{"compound": "gas-phase reaction CHCCHCCO → CHCCHC + CO", "method": "CCSD(T)//PBE0-D3(BJ)", "remark": "not checked against measurements; the program warned about an electronic state; a species has a lower, rearranged form", "reaction enthalpy at 298 K [kJ/mol]": 378.1}